## monoclinic Sc6As3TeSe2 [C2/m, monoclinic]
DFT-r2SCAN results
cell volume per atom: 21 A^3/atom

## cubic SrCaAgP [F-43m, cubic]
DFT-PBEsol results
cell volume per atom: 24 A^3/atom

## Y5P [C2/m]
DFT-HSE06 results
cell volume per atom: 31 A^3/atom

## cubic ScCu4Al [F-43m, cubic]
HSE12s results
cell volume per atom: 14 A^3/atom

## γ-InSe [R3m], -3% biaxial strain in the (0001) plane
PET-OMat-S+D3(BJ) (machine-learned potential) results
cell volume per atom: 28 A^3/atom

## orthorhombic CaLaRu4P4 [Cmmm, orthorhombic]
r2SCAN-L results
cell volume per atom: 17 A^3/atom

## spinel MgIn2O4 [Fd-3m]
DFT-PBEsol results
cell volume per atom: 13 A^3/atom

## tetragonal Ta2VPt [P4/mmm, tetragonal]
DFT-HSE06 results
cell volume per atom: 16 A^3/atom